r²SCAN+rVV10 run on AlMeCl2 adsorbed on fluorinated monoclinic HfO2(-111), with 18.3 F per nm², molecular adsorbate, areal density 0.76 nm⁻² (remark: the surface is metastable, as it has a lower form; a bond of the surface opens) finished: shortest bond from adsorbate Cl to surface Hf = 2.56 Å, shortest bond from adsorbate Al to surface F = 1.78 Å, largest change in Al-Cl bond length on adsorption = 0.220 Å, largest change in Al-C bond length on adsorption = -0.004 Å, largest change in C-H bond length on adsorption = 0.003 Å